compound, space group, method, bulk modulus B0 [GPa]
TaMoW6, Cmmm, GGA-PBEsol, 305
IrSnS4, P2/m, r2SCAN+D3(BJ), 61
Mn2Fe2Ge2N, C2/m, MACE-MPA-0 (machine-learned potential), 96
MnNi6Mg, P-6m2, PET-OMat-S (machine-learned potential), 146